Calculations on the reaction OH* + aniline → NHPh* + H2O on amorphous InGaZnO$_{4}$ surface with an OH density of 6.9 nm⁻² (in-plane cell area 1.16 nm²) with rev-vdW-DF2//r2SCAN+rVV10 (remark: r2SCAN+rVV10 missed its lab check on barriers; one patch of a glass that a learned potential made; the slab has a lower form) yield a ΔE‡ (from the adsorbed state) of 0.57 eV and a ΔE$_{TS}$ (vs. separated reactants) of -0.41 eV.
Calculations on the band of the rock of CH3 bonded to N (the highest in wavenumber of 3 such; 2 modes per cell) at the reacting site after the step Si-H* + HfCp(NMe2)3 → Si-Hf(C5H5)(NMe2)2* + HNMe2 on Si(100)-(2×1), with one H on each dimer atom (1.2 nm² cell) with PBEsol (remark: not checked against measurements; the product may have lower forms) yield an IR intensity per cell from the dynamic dipole normal to the surface of 7.4 km/mol.
With PBEsol, we obtain for the Mo(110)/NiAl(110) interface (bcc Mo, CsCl-type NiAl) (stacking from bottom to top, 15:9 coincidence cell, strain ≤ 1.3%, close-packed rows rotated by 23° from one crystal to the next) (remark: the same calculation in r2SCAN missed its lab check; an idealized interface) an adhesion work of NiAl atop Mo of 3.73 J m-2.
With transition-state theory on r2SCAN+rVV10, we obtain for MoCl5 adsorbed on a full inhibitor layer of (dimethylamino)trimethylsilane (bound by SiMe3(NMe2) + H* → SiC3H9* + C2H7N; 3.9 per nm²), less one molecule per cell, on amorphous Ta2O5 with 4.7 OH per nm² (1.27 nm² cell, gas at 10 Pa) (remark: not checked against measurements; one patch of a glass that a learned potential made; the slab has a lower form; with estimated vibrations) a log10 θ$_{eq}$ of the intact molecule at 400 °C, neglecting reactions of -9.7.
With PBE0-D3(BJ)//ωB97X-D3(BJ), we obtain for gaseous SnH2(thf) (name: dihydrido(tetrahydrofuran)tin) (remark: not checked against measurements) an IE_v of 7.61 eV, an adiabatic ionization energy (AIE) with the cation as a loose complex of fragments of 6.65 eV, an adiabatic electron affinity for forming the anion as weakly bound fragments of 0.84 eV and a negative-ion vertical detachment energy (ion made up of loosely held fragments) of 1.46 eV.
With RPBE//rev-vdW-DF2, we obtain for AlI adsorbed on the Mo (321) facet (remark: the same calculation in rev-vdW-DF2 missed its lab check on binding energies) a free energy of adsorption with harmonic vibrational contributions at 200 °C and 10 Pa of -2.17 eV, a free energy of adsorption with harmonic vibrational contributions at 300 °C and 10 Pa of -1.92 eV and a free energy of adsorption with harmonic vibrational contributions at 400 °C and 10 Pa of -1.67 eV.
Calculations on gas-phase In(O$_{2}$CH)$_{2}$⁺ production via e⁻ + In(O$_{2}$CH)$_{3}$ → In(O$_{2}$CH)$_{2}$⁺ + O$_{2}$CH + 2e⁻ with r2SCAN-D4//ωB97X-D3(BJ) (remark: not checked against measurements) yield a reaction threshold energy from thermochemistry at 0 K of 11.41 eV.
Calculations on an O atom (bonded to 2 Ga and 2 Zn at 1.87 to 2.47 Å) in amorphous Ga-Zn mixed oxide with a molar Ga-to-Zn ratio of 5:1 (quenched structure 1, no defects) with HSE06 on r2SCAN geometries (remark: such values missed their lab check; a learned potential made the glass) yield a nuclear quadrupole coupling constant C_Q of ¹⁷O of -4.78 MHz.
With RPA+rSE@PBEsol//r2SCAN+rVV10, we obtain for SiCl$_{4}$/fluorinated m-HfO$_{2}$($\bar{1}$11) (18.3 F nm⁻²) (associative (non-dissociative) adsorption at 0.76 nm⁻²) (remark: not checked against measurements; the surface is metastable, as it has a lower form) an E$_{ads}$ (negative for stable adsorption) of -0.42 eV.
Calculations on the etch step (*CH2)(*O)2SiF + H2O(g) → (*O)2SiF(OH) + *CH3 (H2O breaking the Si-C back bond; CH2 in place of one of the site's O neighbours) on α-cristobalite SiO$_{2}$(101) with 4.9 ≡Si-OH per nm² (one OH per surface Si bearing it) (1.63 nm² slab cell) with rev-vdW-DF2//r2SCAN+rVV10 (remark: not checked against measurements) yield a pre-reaction adsorption energy, negative for a bound state of -0.55 eV and a reaction energy referenced to the separated reactants of 0.12 eV.
Calculations on the gas-phase dissociative ionization e⁻ + OsH4 → OsH3 + H⁺ + 2 e⁻ with ωB97M-V//ωB97X-D3(BJ) (remark: not checked against measurements) yield a reaction threshold energy from thermochemistry at 0 K of 16.38 eV.
With LDA, we obtain for MgO in the rock-salt structure with Be occupying 2 of the 16 Mg sites in the cell (single quasirandom P1 structure, (001) thin film at a biaxial misfit strain of -2%, pseudocubic lattice parameters a ≤ b) (remark: the same calculation in PBEsol on the r2SCAN+rVV10 structure missed its lab check) an ε$_{∞}$,aa of 3.11, an ε$_{∞}$ along b of 3.13 and a high-frequency dielectric constant along c of 3.16.
With PBEsol (partly with r2SCAN force constants) + T-matrix and Boltzmann transport, we obtain for Cd on C's site in 3C-SiC [F-43m] (charge +4, no free-carrier scattering, 1e20 defects/cm³) (remark: the same calculation in r2SCAN missed its lab check on dopants that give free carriers; from a small supercell, whose images affect the defect strongly) a lattice thermal conductivity κ$_{L}$ at 300 K in the mass-only approximation for defect scattering of 183 W m-1 K-1.
With r2SCAN on PBEsol geometries, we obtain for Ta solute substituting for W at the screw dislocation with Burgers vector 1/2⟨111⟩ in W [Im$\bar{3}$m] (slip vector 1/2⟨111⟩, line sense along ⟨111⟩, one defect per 8.2 Å of dislocation length) (remark: this method missed its lab check; only the best place tried, as it's hardly bound or is repelled) a binding energy to the dislocation (positive = attractive) of 0.00 eV.
Calculations on cyclo[CH(SiCl$_{3}$)CHCHCHCH]* → C5H5* + SiCl$_{3}$* on the Si-terminated PtSi(011) surface (b < a < c) with harmonic transition-state theory on RPBE//rev-vdW-DF2 (remark: only an estimate, as no saddle converged) yield a log10 of the rate constant of the forward reaction in s⁻¹ at 200 °C of -11.9, a log10 of the rate constant of the forward reaction in s⁻¹ at 300 °C of -7.6, a log10 of the rate constant of the forward reaction in s⁻¹ at 400 °C of -4.5, a base-10 logarithm of the per-site reverse rate constant in s⁻¹ at 300 °C and unit coverages of -7.9 and a log10 γ at 300 °C, γ = reaction probability per gas-surface collision of -19.1.
With r2SCAN+rVV10, we obtain for Cl_S in free-standing monolayer 1T-SnS$_{2}$ a stable defect charge q (E$_{F}$ = midgap) of 1 e.